First-principles data

According to r2SCAN on r2SCAN+rVV10 geometries, a surface Si atom (bonded to Si and 2 Ge, and to N of the adsorbate; 0.5 Å below the adsorbate-free surface's top heavy atom) beside intact adsorbed trisilylamine on bare Si0.5Ge0.5(100), with buckled dimers (p(2×2)) (coverage 0.82 per nm²) (remark: one random arrangement of the alloy; at best metastable, as a reacted form is lower) has a Q_Bader of Si (ground state) of 0.45 e and a Bader charge of Si with the core hole (hole charge included) of -0.23 e.
At the r2SCAN on r2SCAN+rVV10 geometries level, a surface Si atom (bonded to 3 C, and to N of the adsorbate; 0.1 Å below the adsorbate-free surface's top heavy atom) beside intact adsorbed aniline on clean 4H-SiC(11-20) surface (surface coverage 0.93 nm⁻²) shows a Q_Bader of Si (ground state) of 2.78 e and a Bader charge of Si with the core hole (hole charge included) of 1.96 e.
At the r2SCAN on r2SCAN+rVV10 geometries level, a surface Si atom (bonded to 3 Ti, and to O of the adsorbate; 0.1 Å above the adsorbate-free surface's top heavy atom) beside reacted SO2 (split into 2 × O (on Si and Ti) and S (on Si and Ti)) on clean C54-TiSi2(001) (surface coverage 0.64 nm⁻²) (remark: the thin slab distorts; the surface is metastable, as it has a lower form; other products may be lower) shows a Q_Bader of Si (ground state) of 0.52 e and a Bader charge of Si with the core hole (hole charge included) of 0.08 e.
At the r²SCAN level, a complex of F at the O position and Si on the Hf site in hafnon (HfO4Si) (charge state -1) shows a Si Bader charge (one atom, 3.0 Å from the defect center) of 3.19 e, an O Bader charge (one atom, 3.0 Å from the defect center) of -1.57 e, a Hf Bader charge (one atom, 3.0 Å from the defect center) of 2.74 e, an O Bader charge (one atom, 3.1 Å from the defect center) of -1.59 e, an O Bader charge (one atom, 3.3 Å from the defect center) of -1.49 e and an O Bader charge (one atom, 3.4 Å from the defect center) of -1.48 e.
At the r²SCAN level, a complex of N at the O position and Si at the Al position in α-Al2O3 in No. 167 (charge -2, atom: Si with 1 N at 1.69 Å and 2 O at 1.76 Å, part of the defect) shows a QTAIM atomic charge of Si in the ground state of 1.72 e.
At the r2SCAN on r2SCAN+rVV10 geometries level, a Si atom (in SiH3; bonded to 3 H, and to O and Cu of the surface) of reacted SiH4 (split into SiH3 (on Cu and O) and H (on Cu)) on bare Cu2O(111) (coverage 0.81 per nm²) (remark: another termination may be more stable; the surface is metastable, as it has a lower form; includes a rearrangement of the slab; other products may be lower) shows a Q_Bader of Si (ground state) of 2.74 e, a Bader charge of Si with the core hole (hole charge included) of 1.92 e and a Bader electron gain ΔN of the adsorbate in response to core ionization (overestimates the transferred charge) of 0.56.
At the r²SCAN level, cleavage through a sheet of Si on N sites in the (10-10) plane of AlN in No. 186 (wurtzite phase, Si areal density 1.62 nm⁻² (1 per 4 in-plane primitive cells), neutral supercell, cleavage plane between atomic layers separated by 1.79 Å, mixed Al/N termination on each side, Si in the uncleaved crystal) shows a partial charge on silicon from Bader analysis of -2.15 e, a shortest silicon-aluminum distance of 2.226 Å, a Si magnetic moment of 0.23 μ_B and an expansion perpendicular to the sheet of 0.17 Å.
At the r2SCAN on r2SCAN+rVV10 geometries level, a surface Si atom (bonded to 3 Si, and to O of the adsorbate; 2.4 Å below the adsorbate-free surface's top heavy atom) beside reacted MoO2Cl2 (split into Cl2MoO (on O) and O (on Si)) on OH/Si(111) (1 ML, atop) (surface coverage 0.87 nm⁻²) (remark: an idealized termination; other products may be lower) shows a Q_Bader of Si (ground state) of 0.61 e and a Bader charge of Si with the core hole (hole charge included) of -0.51 e.
According to r2SCAN on r2SCAN+rVV10 geometries, a Si atom (in Cl5Si2; bonded to 2 Cl and Si, and to O of the surface) of reacted Si2Cl6 (split into Cl5Si2 (on O) and Cl (on Zn)) on hydroxyl-covered wurtzite-type ZnO(0001) bearing 5.6 bridge-bonded OH groups per square nanometer (surface coverage 0.92 nm⁻²) (remark: the slab has an unscreened polarization field; other products may be lower) has a Q_Bader of Si (ground state) of 2.56 e, a Bader charge of Si with the core hole (hole charge included) of 1.68 e and a Bader electron gain ΔN of the adsorbate in response to core ionization (overestimates the transferred charge) of 0.32.